{"compound": "KAlHf2O6", "space_group": "Amm2", "method": "MACE-MPA-0 (machine-learned potential)", "bulk elastic modulus [GPa]": 59}